Calculated properties

PBEsol ΔSCF on r²SCAN geometries gives a Ga vacancy neighboring O replacing As in GaAs (charge -2, atom: As with 3 Ga at 2.41 to 2.42 Å, 2.2 Å from the defect) (remark: such values missed their lab check; one k-point can split like atoms by about 0.3 eV) a change in arsenic 3d binding energy from its perfect-crystal value of -1.06 eV.